Calculated properties

With MACE-MPA-0 (machine-learned potential), we obtain for Si₂CO₆ (C2, monoclinic) a lowest zone-center optical phonon frequency (negative if imaginary) of 132.6 cm⁻¹. With PET-OMat-S (machine-learned potential), we obtain for Ba2La2CuO6 (I4/mmm) a bulk elastic modulus of 80 GPa. Calculations on Cs₂SnI₆ (Fm-3m, cubic) (+1% isotropic strain within the (110) plane) with GGA-PBE (remark: without LO-TO splitting) yield a highest-frequency Γ mode without LO–TO splitting of 150 cm⁻¹. Calculations on alpha-CsPbI3 (Pm-3m) with r²SCAN yield a mass density of 4.677 g cm⁻³, a mean nearest-neighbor separation of 3.437 Å, a lattice constant a of 6.349 Å and a mean distance between the iodine site and the 2 closest atoms of 3.174 Å. Experimentally, it has a = 6.289 Å (cubic perovskite).